Calculated properties

Compound & Space group & Theory & Remark & Result & experiment \\
\hline
Rb2SiAs2 & Ibam & hybrid DFT (HSE06) & - & computed band gap 1.7 eV & - \\
kesterite Cu$_2$ZnSiTe$_4$ & - & DFT (r2SCAN) & - & density 5.72 g/cm³; energy above competing phases 9 meV/atom; cohesive energy 3.11 eV/atom & Cu2ZnSiTe4 (tetragonal): density = 5.795 g/cm³ (from X-ray cell) \\
SbSiTe3 & R-3 & derived from diffusion Monte Carlo on cohesion (with LDA's fixed nodes) and from the RPA on formation and cohesion (on r²SCAN's orbitals) & - & shortfall of the RPA's cohesive energy 0.09 eV per atom & - \\
Hf$_2$Zr$_6$Pd$_3$Ag (110) & P4/mmm, no. 123 & DFT (r2SCAN) & - & work function 3.8 eV & - \\
BeAl$_2$S$_4$ (110) & I-42m, no. 121 & DFT (r2SCAN) & may be polar & surface energy 1.2 J/m² & - \\
BaSeF (311) & Cmce, no. 64 & r²SCAN+rVV10 & - & ionization potential 4.0 eV & - \\
α″-Fe$_8$N & - & DFT (r2SCAN) & - & shear modulus 83 GPa; Young's modulus 217 GPa & - \\
KV5Te8 & C2/m & r²SCAN+rVV10 & - & largest atomic moment 2.07 μB; magnetisation 0.32 T; size of the spin polarisation at Fermi level 94 %; lead of parallel spins over the best other order 16 meV per magnetic atom & - \\
Hf$_2$SnC MAX phase & P6$_3$/mmc, no. 194 & DFT (r2SCAN) & - & net magnetic moment 0.0 μB per atom & - \\
Zr2ZnN & Cmcm & DFT (r2SCAN) & - & bulk modulus 150 GPa & - \\
CuHg$_2$AlS$_4$ & I-4, no. 82 & DFT (r2SCAN) & - & net magnetic moment 0.0 μB per atom & - \\
Sc$_3$AsN & Cmcm, no. 63 & DFT (r2SCAN) & - & net magnetic moment 0.0 μB per atom & - \\
Mn$_3$Fe$_2$Si$_3$ (0001) & P6$_3$/mcm, no. 193 & DFT (r2SCAN) & - & surface energy 1.9 J/m² & - \\
Rh$_2$MnSb & I4/mmm, no. 139 & DFT (r2SCAN) & - & shear modulus 75 GPa; Young's modulus 198 GPa & - \\
Th$_3$AlC$_3$ & P4/mmm, no. 123 & DFT (r2SCAN) & - & shear modulus 83 GPa; Young's modulus 207 GPa & - \\
TbThC & R3m & optB86b-vdW & - & formation energy -0.3 eV per atom & - \\
AgI & F-43m, no. 216 & DFT (r2SCAN) & - & density 5.48 g/cm³; energy above competing phases -81 meV/atom; cohesive energy 2.37 eV/atom & density = 5.68 g/cm³ (miersite, zincblende); AgI (phase not stated): cohesive energy = 453.23 kJ/mol (298 K) \\
Co$_2$GeSi & P2$_1$, no. 4 & PBEsol+DMFT at 600 K with a fixed double counting, paramagnetic & - & paramagnet's gap by DMFT 0.0 eV; mass enhancement by DMFT 1.36; electronic heat capacity coefficient γ by DMFT, per formula unit 2.6 mJ/(mol K²); instantaneous local moment by DMFT 1.34 μB; lasting local moment by DMFT 0.10 μB & - \\
TiIn (110) & P4/mmm, no. 123 & DFT (r2SCAN) & - & surface energy 1.3 J/m² & - \\
CuBeGaSe$_3$ & Cm, no. 8 & r²SCAN+rVV10 & - & shear modulus 38 GPa; Young's modulus 98 GPa & - \\
Ca$_6$Si$_6$O$_{17}$(OH)$_2$ xonotlite & P-1, no. 2 & diffusion Monte Carlo on cohesion (with LDA's fixed nodes) & - & cohesive energy by diffusion Monte Carlo 6.02 eV per atom & - \\
V$_2$Mo$_2$C$_3$ (31-1) & C2/m, no. 12 & DFT (r2SCAN) & - & surface energy 1.8 J/m² & - \\
TbCoGa$_4$Ge & P4/mmm, no. 123 & DFT (r2SCAN) & - & shear modulus 44 GPa; Young's modulus 115 GPa & - \\
Li2HfTeO6 & R3 & hybrid DFT (HSE06) & - & computed least direct gap 5.50 eV & - \\